DFT results

According to SevenNet-l3i5 (machine-learned potential), Hg2 Mg1 Te3(100) surface [I-4m2, no. 119] (slab thickness = 4.6 Å) has a γ_surf of 0.1 J/m².

Experimentally, the (10-10) surface of SiO2 (P3121) has a surface energy of 1.03 J/m² (quartz, single crystal, (10-10) face, fracture surface energy, may include dissipation, double cantilever beam cleavage). At the r²SCAN level, a (10-10) slab of low quartz (silicon dioxide) (slab thickness = 7.2 Å) shows a γ_surf of 2.8 J/m².

According to LDA, As1 Ga3 P2(100) surface [I-4m2, no. 119] (slab thickness = 7.7 Å) has a γ_surf of 0.9 J/m².

According to r2SCAN+rVV10, Mg1 Se2 Zn1(10-10) surface [R-3m, no. 166] (slab thickness = 5.5 Å) (remark: doubtful: it includes the strain energy of another functional's geometry) has a γ_surf of 0.6 J/m².

According to PW91, the (11-20) surface of delta-AuSn [P63/mmc] (8.6 Å film) (remark: doubtful: it includes the strain energy of another functional's geometry) has a γ_surf of 0.6 J/m².

According to r2SCAN+rVV10, the (001) surface of Ni3Ga4 [C2/m] (9.1 Å film) has a γ_surf of 1.5 J/m².

At the GGA-PBEsol level, a (110) slab of ScTaO4 (scandium tantalate) [I41md, no. 109] (slab thickness = 9.5 Å) shows a γ_surf of 1.1 J/m².

At the GGA-PBEsol level, the (010) surface of W2GeSi3 [Amm2] (9.2 Å film) (remark: doubtful: it includes the strain energy of another functional's geometry) shows a γ_surf of 2.4 J/m².